DFT results

With r²SCAN, we obtain for cubic Cs₆TeSO₈F₂ [F-43m] (remark: doubtful: the cell and its end members may not have kept one structure) a ΔE_mix vs. P-43m Cs₃TeO₄F and P-43m Cs₃SO₄F of 7.327 meV/atom.